DFT results

With DFT-PBEsol, we obtain for cubic perovskite KMnF3 (Pm-3m) (+2% biaxial strain in the (001) plane, other dimensions held) a magnetic moment per atom of 0.00 μB/atom.